DFT results

Crystal, Space group, Functional, n(0), ε_inf, Refractive index at a wavelength of 589 nm, Optical birefringence (λ → ∞), Birefringence (λ = 589 nm), Abbe value
RaAl(BO3)F2, P63/m, r²SCAN shifted to the HSE06 gap, 1.62, 2.63, 1.63, 0.033, 0.034, 86
BaCa2F8, "C2/m, #12", r²SCAN shifted to the HSE06 gap, 1.62, 2.63, 1.72, 0.382, 0.557, 5.2